Calculated properties

Compound	Symmetry	Theory	Result
intermetallic TmNiGa	Pnma, #62	DFT (r2SCAN)	worst-axis resistivity scaling figure of merit ρ$_0$ × λ 27.0 ×10⁻¹⁶ Ω m²
Sc4Co2Pd	R-3m	DFT (r2SCAN)	ħω_p 3.09 eV; rms band velocity at the Fermi level 3.68 ×10⁵ m/s; figure of merit ρ$_{0λ}$ 19.6 ×10⁻¹⁶ Ω m²; lowest Drude plasma frequency 2.98 eV; maximum Drude plasma frequency 3.28 eV; ρ × λ (best axis) 16.6 ×10⁻¹⁶ Ω m²